{"formula": "hexagonal Al3ScC3", "sg": "P63/mmc, No. 194", "case": "uniaxial strain ∥ [0001]: +1%, transverse dimensions constant", "xc": "GGA-PBEsol", "remark": "without LO-TO splitting", "top optical phonon [cm-1]": 787}
{"formula": "Mn2Ta2O7", "sg": "Fd-3m", "xc": "GGA-PBE", "remark": "not the ground state", "mean electron mass [m_e]": 0.41}
{"formula": "trigonal Ge3C", "sg": "P3m1, No. 156", "case": "8 GPa", "xc": "GGA-PBE", "computed band gap [eV]": 0.00}
{"formula": "tetragonal SnZnO2", "sg": "P4mm, No. 99", "xc": "SevenNet-0+D3(BJ) (machine-learned potential)", "energy of formation [eV/atom]": -1.20}
{"formula": "monoclinic ZnMg5S6", "sg": "C2/m, No. 12", "case": "uniaxially strained by +1% along [100]", "xc": "GGA-PBEsol", "computed smallest direct gap [eV]": 2.076}
{"formula": "wurtzite ZnSe", "sg": "P63mc, No. 186", "xc": "MS2", "computed smallest direct gap [eV]": 1.731, "experiment": "band gap 2.8 eV (wurtzite, 300 K, direct)"}
{"formula": "trigonal WTaCO", "sg": "P3m1, No. 156", "xc": "GGA-PBEsol", "energy of formation [eV/atom]": -0.52}
{"formula": "tetragonal ScBN2", "sg": "P4/mmm, No. 123", "xc": "PET-MAD-S 1.6 (machine-learned potential)", "volume [Å³/atom]": 9.4}